{"formula": "VPbO2", "sg": "R-3m", "xc": "DFT (PBEsol)", "density of states within about 0.2 eV of the Fermi level [states/eV per atom]": 1.007, "mean Fermi velocity [10⁵ m/s]": 2.055, "spin polarisation near the Fermi level [%]": 90.71}
{"formula": "MnAuCoGe", "sg": "F-43m", "case": "on the lattice of MnRhCoGe", "xc": "hybrid DFT (HSE06)", "density of states within about 0.2 eV of the Fermi level [states/eV per atom]": 0.216, "spin polarisation near the Fermi level [%]": -27.61, "shear modulus (Hill average) [GPa]": 50.58, "Young's modulus (Hill average) [GPa]": 141.7, "elastic constant C11 [GPa]": 257.9, "elastic constant C12 [GPa]": 228.8}
{"formula": "rhombohedral Fr₂Pd₂Br₃Cl₃", "sg": "R3̄m", "xc": "DFT (PBEsol)", "remark": "doubtful: a missing or small moment may come from starting with too little spin, or none", "density of states within about 0.2 eV of the Fermi level [states/eV per atom]": 0.262}
{"formula": "orthorhombic WMoRu₅Ag", "sg": "Amm2", "case": "(001)-plane biaxial strain: +0.8%", "xc": "WC", "remark": "doubtful: the average over energy may be far from the value at the Fermi level itself, and can even change the other way", "density of states within about 0.2 eV of the Fermi level [states/eV per atom]": 0.826}